Computed values

We ran r2SCAN+rVV10 on the etch step (*O)SiF3 + CHF3(g) → *OCHF2 + SiF4(g) (CHF3 breaking the last Si-O back bond; once the site has reacted with 2 HF) on amorphous SiO2 surface with a coverage of 4.1 OH/nm² (at the Si that starts bonded to F at 1.56, F at 1.57, F at 1.57 and O at 1.60 Å, whose 1.60 Å bond breaks, 1.45 nm² cell) (remark: one patch of a glass that a learned potential made; one site of one small amorphous model; the saddle may be that of another motion; the surface is metastable, as it has a lower form) and found that its ZPE correction to the activation energy from the adsorbed state is -0.06 eV and its ΔE_ZPE of the transition state vs. separated reactants is -0.03 eV.